{"formula": "MgIn2N2", "sg": "R-3m", "xc": "r2SCAN meta-GGA", "bulk modulus [GPa]": 115}